Calculated properties

- OV (q = 0) with three side-site C atoms in zinc-blende SiC under applied strain components of +2%, +2% and −2%: PBE ZPL position 1.010 eV, electron–phonon coupling strength (Huang–Rhys factor S) 0.695, Δμ$_z$ -2.00 D